Simulation summary

r2SCAN predicts that a (10-10)-oriented surface of hexagonal Al3Hf3Ni2Pd in P-62m, No. 189 (6.0-Å-thick slab) has a surface energy of 2.42 J/m^2. PBEsol gives a Cs-for-K substitution in cubic dipotassium hexafluoromanganate (1-in-8 replacement) a calculated widest gap in the density of states around EF of 2.535 eV and a calculated energy separation between the highest filled and lowest empty states of 2.535 eV. r2SCAN gives La3Cu2 in I4/mmm an average DOS within approximately ±0.2 eV of the Fermi level of 1.045 states/eV per atom. PBEsol gives a neutral Sr-on-Mg antisite in tetragonal In7MgSr2 in P-4m2, No. 115 (40-atom supercell, referenced to the pure elements) an E_form of 0.41 eV.